First-principles data

gas-phase ion-pair formation e⁻ + YMe2 → YMe⁺ + CH3⁻ + e⁻ by r²SCAN-D4//ωB97X-D3(BJ) (remark: not checked against measurements) → thermodynamic threshold (T = 0 K) 8.56 eV
dissociative electron capture by gaseous TaOF₂ to give TaOF⁻ and atomic fluorine by PBE0-D3(BJ)//ωB97X-D3(BJ) (remark: not checked against measurements) → thermodynamic threshold (T = 0 K) 5.04 eV
gas-phase dissociative electron attachment e⁻ + AlCl2(StBu) → AlCl(StBu) + Cl⁻ by B2GP-PLYP-D3(BJ)//ωB97X-D3(BJ) (remark: not checked against measurements) → thermodynamic threshold (T = 0 K) 1.42 eV
gas-phase negative ion formation via e⁻ + AlH₃ → AlH₂ + H⁻ by CCSD(T)//ωB97X-D3(BJ) (remark: not checked against measurements) → thermodynamic threshold (T = 0 K) 2.88 eV